DFT results

Compound  Symmetry  Case  Functional  Result
CuSiP₂  I-42d  -  AM05  density of electronic states g(E) within roughly 0.2 eV on either side of the Fermi level 0.547 states/eV per atom
MoPt₂  Immm  -  LDA  density of electronic states g(E) within roughly 0.2 eV on either side of the Fermi level 0.613 states/eV per atom; mean carrier speed at the Fermi energy 5.344 10⁵ m/s
Fe₄CoAs₄  I4/m  -  r2SCAN  density of electronic states g(E) within roughly 0.2 eV on either side of the Fermi level 0.805 states/eV per atom
B2 TaMo  -  on the lattice of MoW  HSE06  density of electronic states g(E) within roughly 0.2 eV on either side of the Fermi level 0.484 states/eV per atom; mean carrier speed at the Fermi energy 9.492 10⁵ m/s